Computed values

We ran r2SCAN+SOC on As2BaLu2 (I4/mmm) and found that its formation energy is -1.1 eV/atom. When BiCdIS2 (C2/m) is calculated with PBEsol, the bulk modulus is 41 GPa. We ran PBEsol on AsAuSr (P6_3/mmc) and found that its formation energy is -0.9 eV/atom. We ran GFN1-xTB (tight binding) on NbSSe3W (P3m1) (+1.6% biaxial strain in the (0001) plane) (remark: doubtful: it relaxed to a cell whose proportions differ from the given one's by over 8%) and found that its volume is 18 Å³/atom. When hexagonal GePd2 (+5.4% shear strain between [0001] and [11-20]) is calculated with PBEsol, the density of states within about 0.2 eV of the Fermi level is 0.243 states/eV per atom, the energy relative to the unstrained cell is 11.94 meV/atom and the shear stress is 4.766 GPa. We ran r2SCAN+D3(BJ)-ATM on AlCuS4Zn2 (I-42m) and found that its volume is 19 Å³/atom. We ran r2SCAN on ScInN2 (P4/nmm) (+1.5% biaxial strain in the (001) plane) and found that its volume is 12 Å³/atom. When In2Ga2AsP2Sb (P2) is calculated with HSEsol, the calculated band gap is 0.5 eV. We ran r2SCAN+SOC on NTa (P-62m) (at 4 GPa) and found that its density of states within about 0.2 eV of the Fermi level is 0.086 states/eV per atom. We ran r2SCAN on Ge2MoSi2W (Cm) and found that its lattice constant a is 8.630 Å, its lattice constant b is 3.263 Å, its lattice constant c is 6.544 Å, its density is 9.369 g/cm³, its mean distance to the nearest neighbour is 2.605 Å and its β of the conventional cell is 112.2 °. We ran rVV10 on F3HSi (Cmc2_1) (at 1.5 GPa) and found that its calculated smallest direct gap is 8.069 eV. When CaZrCl6 (Fm-3m) is calculated with HSE06, the density is 2.025 g/cm³, the mean distance to the nearest neighbour is 2.496 Å, the lattice constant a is 10.41 Å and the mean distance from the Cl site to its 2 nearest neighbours is 2.603 Å. When MgSSeZn (P-4m2) (+2% biaxial strain in the (001) plane) is calculated with PBEsol, the calculated smallest direct gap is 1.970 eV. When F6InNi (R-3) is calculated with r2SCAN (remark: without LO-TO splitting), the highest zone-center phonon is 598 cm-1. We ran r2SCAN on Cd3In4Mg4Zn (P-43m) and found that its density of states within about 0.4 eV of the Fermi level is 0.348 states/eV per atom, its highest zone-centre vibration of the computed cell is 205.3 cm⁻¹ and its energy of mixing from MgZnIn and MgCdIn in the F-43m structure is -1.743 meV/atom. When Al2GeMgO6 (R3) is calculated with rigid-ion Morse (force field), the elastic constant C44 is 89.20 GPa, the Poisson's ratio (Hill average) is 0.293, the longitudinal speed of sound in a polycrystal is 9.127 km/s, the transverse speed of sound in a polycrystal is 4.940 km/s and the elastic Debye temperature is 786.6 K.